Calculated properties

Crystal  Case  Theory  Remark  Selenium binding energy (positive when bound, relative to the free atom) for E<sub>F</sub> at the top of the valence band of amorphous InGaZnO<sub>4</sub> [eV]  E<sub>bind</sub> of Se (isolated-atom reference, positive = stable against loss of the atom), E<sub>F</sub> at mid-gap of amorphous InGaZnO<sub>4</sub> [eV]
V_O with added Se near the a-SiO<sub>2</sub>/a-InGaZnO<sub>4</sub> interface  in the amorphous InGaZnO<sub>4</sub>, 1.3 Å away from interface 1  HSE06  one site in one model; a lower structure may be missing; the passivant doesn't stay bonded at the defect; includes a wider rearrangement of the stack; an unsure charge correction; not checked against measurements  8.27  3.02